MgHgSn2Sb4 [I-4]
functional: DFT-LDA
formation energy per atom: -0.04 eV atom⁻¹

tetragonal ZnHg2CdTe4 [I-4, no. 82]
functional: vdW-DF-C09
formation energy per atom: -0.16 eV atom⁻¹

orthorhombic TaCuAgLiTe4 [P222, no. 16]
functional: HSE
remark: doubtful: it includes the strain energy of another functional's geometry
formation energy per atom: -0.51 eV atom⁻¹

orthorhombic niobium carbide (NbC) [Immm, no. 71]
functional: HSE
formation energy per atom: -0.70 eV atom⁻¹
lab value: NbC (cubic, Fm-3m): formation enthalpy -138.1 kJ/mol (298 K)

rhombohedral ZnMg5SSe5 [R3, no. 146]
functional: HSE
formation energy per atom: -1.35 eV atom⁻¹

hexagonal SnTi2N [P63/mmc, no. 194]
functional: N12
formation energy per atom: -1.14 eV atom⁻¹

orthorhombic Ga3BiN4 [Pmm2, no. 25]
functional: PBEsol+D3(BJ)
formation energy per atom: -0.12 eV atom⁻¹

orthorhombic Ni4Pd3 [Imm2, no. 44], FM ordering
functional: GGA-PBEsol
formation energy per atom: 0.05 eV atom⁻¹

rhombohedral Cu3NiCo4 [R-3m, no. 166]
functional: SOGGA
remark: doubtful: it includes the strain energy of another functional's geometry
formation energy per atom: 0.12 eV atom⁻¹

BaHgBi [P63/mmc]
functional: MACE-MPA-0 (machine-learned potential)
formation energy per atom: -0.61 eV atom⁻¹

cubic CuZr3 [Pm-3m, no. 221]
functional: GGA-PBEsol
formation energy per atom: 0.02 eV atom⁻¹

tetragonal Al5Ni2Zr [I4/mmm, no. 139]
functional: PET-OMat-S (machine-learned potential)
formation energy per atom: -0.59 eV atom⁻¹

tetragonal Al2PdCaGe [I4mm, no. 107]
functional: GGA-PBEsol
formation energy per atom: -0.71 eV atom⁻¹

rhombohedral Pb4STe3 [R3m, no. 160]
functional: DFT-LDA
remark: doubtful: it includes the strain energy of another functional's geometry
formation energy per atom: -0.38 eV atom⁻¹

Ge8H19AlCl2N2 [P21]
functional: DFT-LDA
formation energy per atom: -0.22 eV atom⁻¹

Nb3TiO8 [Pmmm]
functional: r²SCAN
formation energy per atom: -2.93 eV atom⁻¹